With r2SCAN, we obtain for Cs₂IF (P4/mmm, #123) (remark: doubtful: the cell and its end members may not have kept one structure) an energy of mixing from CsF and CsI in the Fm-3m structure of 253.0 meV/atom.